rhombohedral LaAlO$_{3}$, complex of Mg on the Al site and an O vacancy, charge-state-specific ground-state geometry
functional: HSE06
remark: rough, as the host's stress is far from linear; the supercell may bias an open shell's anisotropy; it may have changed its form; not checked against measurements
E$_{form}$(ε$_{biax}$ = -2%) − E$_{form}$(ε$_{biax}$ = 0), (001) plane, q = 0: 146 meV